HSE06 (VASP, on relaxed structures, hybrid on mesh: True, spin orbit: False) gives Ge migration along O-Si⁴⁺-O at the Si(001)/SiO₂ interface under -0.2% strain (model A, around site 17, Si-O-Si angles 142° and 165°) a migration barrier of 0.85 eV. HSE gives a single boron atom diffusing along the Si⁰–Si⁺¹–O route at the model B interface of (110) silicon with SiO₂ (entry 29, with a 2.41 Å Si–Si bond and a 133° Si–O–Si angle) a migration barrier of 0.38 eV. r2SCAN (VASP, on a learned potential's structure, mesh: 4) predicts that the interfacial Si diffusion step in Si(110)/SiO₂ model A (route Si²⁺–O–Si⁴⁺, across #2, θ(Si–O–Si) = 128°) has a migration barrier of 1.58 eV. HSE06 (VASP, on relaxed structures, arrangements: 3, test path: True) predicts that S migration along the Si⁰-Si²⁺-O path at the Si(110)/SiO₂ interface (model C, entry 10, Si-Si bond length 2.40 Å, Si-O-Si bond angle 135°) has a migration barrier of 2.78 eV. HSE06 (CP2K, on a learned potential's structure) gives H hopping along Si⁰-Si²⁺-O at a Si(001)/SiO2 interface, model A (entry 20: Si-Si 2.36 Å, Si-O-Si 139°) with charge +1 a migration barrier of 0.95 eV. HSE gives F jumping along the 135° Si(II)–O–Si(III) linkage (no. 8) in Si(110)/SiO₂ interface model C with total charge -1 a migration barrier of 1.60 eV.